Simulation summary

| Formula | Space group | Theory | me* [mₑ] |
|---|---|---|---|
| ordered Mg0.5Zn0.5Al2Se4 | #216 | PBEsol | 0.19 |
| Ag3AuAs4O12 | C2 | PBE | 0.58 |